DFT results

According to hybrid DFT (HSE06), beryllium at the boron position adjacent to beryllium at the boron position (Be_B–Be_B) in h-BN (P63/mmc) (at the measured lattice, charge +1, spin 3/2, about C1 symmetry, nucleus: B with 3 N at 1.42 to 1.45 Å, 3.12 Å from the atom with the most spin) (remark: in a test radical the isotropic part was over 25% off the all-electron value) has an isotropic component of the boron-11 hyperfine interaction of -8.73 MHz and a ¹¹B anisotropic hyperfine constant b (A∥ = a + 2b) of -1.51 MHz.